Computed values

Mo2BeB (Amm2, orthorhombic), element: Mo by r2SCAN, harmonic -> single-axis r.m.s. atomic displacement √⟨u²⟩ of Mo at T = 298 K (r2SCAN meta-GGA) 0.047 Å